We ran HSE06 on r²SCAN geometries on an O atom (bonded to 2 Ga and 2 Zn; 3.80 Å from the defect) at an O vacancy (charge 0; the missing O was bonded to 2 In and 2 Zn; nearest metals In at 1.7 Å, Zn at 1.9 Å, In at 2.1 Å, Zn at 2.1 Å and Ga at 3.4 Å) in InGaZnO4 (amorphous, low density, 5.24 g/cm³) (remark: such values missed their lab check; a learned potential made the glass) and found that its ¹⁷O quadrupolar coupling constant C_Q is -3.04 MHz. When an extra Cu atom in amorphous ZrSiO4 (charge +1, mean over cells' lowest sites) is calculated with r2SCAN meta-GGA (remark: this method missed its lab check; a learned potential made the glass), the shortest interatomic distance from Cu is 1.85 Å. We ran rev-vdW-DF2 on the reaction Si2* → 2 Si* on Si-terminated NiSi2(111) and found that its Si–Si distance at the transition state (breaking bond) is 2.91 Å, its ν‡ (magnitude of the imaginary frequency, fixed slab) is 54 cm-1, its net adsorbate charge at the transition state from Bader analysis is 0.40 e and its ZPVE correction to the forward barrier height is -0.01 eV. We ran optB88-vdW//r²SCAN+rVV10 on the reaction MoOF4 → MoOF3* + F* at a full inhibitor layer of acetylacetone (enol) (bound by Hacac → C5H7O2* + ½ H2; 3.4 per nm²), less one molecule per cell, on bare TiN(100) (1.78 nm² cell) (remark: not checked against measurements; its electronic state is in doubt) and found that its apparent barrier (transition state vs. separated reactants) is -3.07 eV, its increase in TS energy caused by the inhibitor, relative to the uninhibited surface, each at its best site is 0.47 eV and its reaction energy before product desorption, relative to the separated reactants is -4.94 eV. When ZrO2:Mg (Pca2₁, 3.12% cation-site substitution, 1.56% of O sites vacant for charge balance) ((111) film, 0% biaxial strain, one Zr31MgO63 SQS) is calculated with DFT-LDA (remark: not checked against measurements), the cell parameter a is 5.205 Å, the b-axis lattice parameter is 5.020 Å and the c-axis lattice parameter is 5.038 Å. We ran r²SCAN+rVV10//rev-vdW-DF2 on the reaction Rh(cod)(Cp)* → Rh(cod)* + (Cp)* on Rh(211) (cod: 1,5-cyclooctadiene) (remark: the same calculation in rev-vdW-DF2 missed its lab check; the slab's lower magnetic state isn't used) and found that its E_TS − E_IS, with the adsorbed reactant as initial state is 0.31 eV and its transition-state energy relative to the gas-phase reactant is -3.45 eV. We ran HSE06 on r²SCAN geometries on an O atom (bonded to 1 In and 2 Ga; 3.88 Å from the defect) at interstitial H (charge -1; as a hydroxyl; nearest metals Ga at 2.5 Å, In at 2.6 Å, Ga at 2.7 Å, Ga at 3.0 Å and Ga at 3.1 Å) in indium gallium oxide (amorphous, 1 In per 5 Ga) (remark: such values missed their lab check; a learned potential made the glass; metals trap two of the electrons, and in HSE06 such forms are almost never as stable as charge +1) and found that its ¹⁷O quadrupolar coupling constant C_Q is 6.39 MHz. We ran CCSD(T)//ωB97X-D3(BJ) on the gas-phase reaction Cu(allyl) → Cu + allyl (remark: not checked against measurements) and found that its bond strength (BDE, 0 K) is 1.95 eV. We ran rev-vdW-DF2 on r²SCAN+rVV10 geometries on one Cu atom on free-standing monolayer 1H-MoS2 with one S vacancy in the upper face, at 6% biaxial tension (remark: not checked against measurements; from below, a trap on the path costs more to leave) and found that its crossing barrier from the upper face to the lower face, with the landed adatom as initial state is 1.59 eV and its bottom-to-top penetration barrier (E_b) from the as-landed adsorbed state is 0.50 eV. We ran r2SCAN meta-GGA on an O atom (bonded to 4 Zn; 2.75 Å from the defect) at interstitial H (charge -1; as H on metal; nearest metals Zn at 1.7 Å, Zn at 2.0 Å, Zn at 2.2 Å, Zn at 3.0 Å and Ga at 3.2 Å) in gallium zinc oxide (amorphous, 1 Ga per 5 Zn) (remark: such values missed their lab check; a learned potential made the glass; usually not the lowest form at this charge) and found that its ¹⁷O quadrupolar coupling constant C_Q is 1.92 MHz and its EFG tensor asymmetry is 0.29. We ran DD-RSH-CAM on Mo on Ga's site in beta-Ga2O3 [C2/m] (on the 4i site with 4 O neighbours at a mean 1.85 Å) and found that its max. stable charge state q is 3 e and its lower end of the stable charge-state range is 0.00 e. When a Ga atom (bonded to 4 O; 2.37 Å from the defect) at interstitial H (charge -1; as a hydroxyl; nearest metals Ga at 2.4 Å, In at 2.6 Å, In at 2.7 Å, In at 2.8 Å and In at 3.2 Å) in amorphous In-Ga-Zn-O (In:Ga:Zn = 4:1:1) is calculated with LAK on r²SCAN geometries (remark: such values missed their lab check; a learned potential made the glass; metals trap two of the electrons, and in HSE06 such forms are almost never as stable as charge +1; includes a lasting rearrangement of the glass; the sign means little, as η is near 1), the NQCC C_Q for Ga-71 is -18.3 MHz.